Calculated properties

formula; space group; case; method; C-N bond distance at the defect site [Å]
hafnium dioxide; Pca2₁; N-C pair (N_O–C_O), q = -1, 4-coordinate O site, point group C1; PBEsol at r²SCAN's lattice; 1.587
aluminium nitride; -; interstitial C, q = +1, point group Cs; RPBE at r²SCAN's lattice; 1.250